Computed values

Within HSE, a (100) film of Sr6MgAg (about 9 Å thick ({110} on the underlying tetragonal axes), with Cd for the outermost Mg) is found to have a work function Φ of 2.60 eV. the Ba3Ga2 (1 1 0) surface in C2/c (t_film = 6.1 Å) was studied in GGA-PBEsol, where its work function Φ equals 2.23 eV. the ordered W1.5Mo0.5Cr (1 1 0) surface in P4/mmm (t_film = 6.5 Å) was studied in DFT-LDA, where its work function Φ equals 5.07 eV. A (11-20) film of SnYbZn (approximately 9 Å thick, with In on the outermost Sn sites) was studied in r²SCAN, where its work function Φ equals 3.98 eV.